Computed values

Ga2O3 [Pbcn], (010) surface, 5.0 Å film; PBEsol; EA: 5.31 eV [experimental value: Ga2O3 (C2/m): electron affinity = 4 eV (approximate)]
Sc4Pt2AgZn [R-3m], (11-20) surface, 9.3 Å film; HSE06 (remark: doubtful: it includes the strain energy of another functional's geometry); surface energy γ: 1.28 J/m^2
(010)-oriented orthorhombic BiRh6Mg5 surface [Cmmm, orthorhombic], d_slab = 19.8 Å; PBEsol; electron work function: 4.30 eV
monoclinic Au4BaAs2 [C2/m, monoclinic]; r2SCAN; shortest interatomic distance: 2.454 Å
rhombohedral ordered Cs1.5Li1.5As [R-3m, rhombohedral], neutral cesium vacancy (VCs) (18-fold site), 32-site supercell; DSH; total magnetic moment per cell: 1 μ_B
trigonal ordered In0.25Al0.75P0.25As0.75 [P3m1, trigonal]; r2SCAN+D3(BJ)-ATM; computed width of the largest electronic gap close to EF: 1.453 eV; computed HOMO-LUMO gap: 1.453 eV
triclinic ordered Cu2GeTe1.5Se1.5 [P1, triclinic]; HSE06; strong-absorption onset (α = 10 μm⁻¹): 1.453 eV; reflectivity at 589 nm: 34.93 %; refractive index at 589 nm: 3.243; imaginary part of the refractive index at 589 nm: 1.391; refractive index at 193 nm: 2.170; imaginary part of the refractive index at 193 nm: 1.939
monoclinic ordered Co3Si0.5Ge1.5 [Cm, monoclinic]; MACE-MPA-0 (machine-learned potential); polycrystalline transverse sound velocity: 2.838 km s⁻¹; Debye temperature ΘD from the average sound velocity: 407.9 K
(001)-oriented monoclinic Al3Nb2 surface [C2/m, monoclinic], d_slab = 14.3 Å; v2-sregTM; computed electronic band gap: 0.00 eV
TaSnSe2 [P-6m2]; HSE06; mean density of states in a window of roughly ±0.4 eV centred on EF: 0.330 states/eV per atom
SrRhO6I [P312]; HISS+SOC; computed electronic band gap: 4.61 eV
defect chalcopyrite ZnGa2Se4 [I-4], Cd substituting for Zn, 1 in 5; DD-RSH-CAM; computed width of the largest electronic gap close to EF: 2.836 eV; computed HOMO-LUMO gap: 2.836 eV [experimental value: undoped ZnGa2Se4 (defect chalcopyrite, I-4): band gap = 2.2 eV (298 K, approximate)]
rhombohedral WTa [R3, rhombohedral]; vdW-DF-cx (remark: doubtful: it includes the strain energy of another functional's geometry); enthalpy of mixing ΔH_mix with respect to pure Pm-3n tantalum and Pm-3n tungsten: -15.06 meV/atom
cubic AuPdTi6 [Pm-3, cubic]; r2SCAN+SOC; mean density of states in a window of roughly ±0.4 eV centred on EF: 1.136 states/eV per atom
NbFeNi2 [I4/mmm]; PBEsol; a-axis lattice constant: 3.581 Å; c-axis lattice parameter: 7.490 Å; crystallographic density Dx: 9.200 g/cm³; average nearest-neighbor distance: 2.532 Å; shortest interatomic distance: 2.532 Å
VNiSi [P3m1], In substituting for Si (next to 4 Ni), 1 in 12; r2SCAN; mean density of states in a window of roughly ±0.4 eV centred on EF: 0.544 states/eV per atom; spin polarization near the Fermi level: 7.09 %; total magnetic moment per cell: 8.006 μ_B; maximum local spin moment: 1.130 μ_B